CrMo3 (Fm-3m), at 5 GPa by DFT (LDA) → D(E) averaged from about 0.2 eV below to about 0.2 eV above E$_{F}$ 0.618 states/eV per atom
Co6PtPd (Fm-3m) by PET-OMat-S (machine-learned potential) → average volume per atom 12 Å³ per atom